Computed values

- ordered NiGe0.5Si0.5 in Pmc21, (010) slab, film 11.2 angstroms in thickness: PBE (remark: doubtful: it includes the strain energy of another functional's geometry) specific surface energy 1.92 J/m²